Simulation summary

HSE06 run on MoRh2Cu (No. 139) finished: elastic-constant Debye temperature T_D = 441.2 K
r2SCAN+SOC run on Hf4ZnInC2 (No. 187), Cd_{In} defect, 1 in 4 finished: average DOS within approximately ±0.4 eV of the Fermi level = 0.461 states/eV per atom
r2SCAN run on Ag3CuF8 (No. 166), Zn_{Cu} defect, 1 in 4 finished: energy of substitution = -1.80 eV
r2SCAN run on Sr2Mo3WS12 (C2) (remark: doubtful) finished: reciprocal of the direction-averaged inverse hole effective mass = 0.640 m_e
r2SCAN run on MgRh2 (No. 194), (10-10) surface, 4.4 Å film finished: average DOS within approximately ±0.2 eV of the Fermi level = 0.893 states/eV per atom
HSE06 run on Rh5Ni, (110)-oriented film, about 8 Å thick ({100} on the underlying cubic axes), with Pd for the outermost Ni finished: computed band gap = 0.00 eV
TM run on ordered Mg3In0.75Ga0.25 (No. 123), neutral In_{Mg} defect (site 3 of 5), 32-atom cell finished: average DOS within approximately ±0.4 eV of the Fermi level = 0.399 states/eV per atom
r2SCAN run on RbKN4 (C2/m), (010) surface, 8.9 Å film finished: average distance from each atom to its closest neighbor = 1.704 Å, extent of the slab's atomic coordinates along the surface normal = 6.806 Å, minimum interatomic distance = 1.148 Å
HSE06 run on Au3Ag3In2 (No. 156), (11-20) surface, 4.4 Å film (remark: doubtful) finished: average DOS within approximately ±0.2 eV of the Fermi level = 0.345 states/eV per atom
PBEsol run on Ni2AuGa, (100)-oriented film, about 9 Å thick (on the ordered crystal's own axes), with Co for the outermost Ni finished: average DOS within approximately ±0.2 eV of the Fermi level = 0.973 states/eV per atom, spin polarization P close to the Fermi level = -49.55 %, largest single-site spin moment (m_max) = 1.433 Bohr magnetons
HSE06 run on SnGeSe3 (No. 14), 2D sheet, 2 layers finished: computed min. direct gap = 1.667 eV
PET-MAD-S 1.6 (machine-learned potential) run on La6PtSe3S2 (No. 2), neutral Pt_{S} defect, 36-atom cell, from the pure elements finished: defect formation energy = 2.19 eV
r2SCAN run on ordered In0.5Al0.5As0.25Sb0.75 (No. 156), neutral As_{Sb} defect (site 1 of 3), 32-atom cell finished: average outward movement of the atoms coordinating the defect site = -0.126 Å, largest atomic shift in the host crystal = 0.129 Å
LAK run on MgY2Pd3Al4 (P-4m2), neutral Pd vacancy (8-fold site), 40-atom cell finished: average DOS within approximately ±0.4 eV of the Fermi level = 0.534 states/eV per atom
r2SCAN+rVV10 run on SrMg2Sn2 (P4/nmm) finished: V/N = 27.6 Å^3/atom
r2SCAN run on Ti3MoCo2 (No. 65) finished: computed band gap = 0.00 eV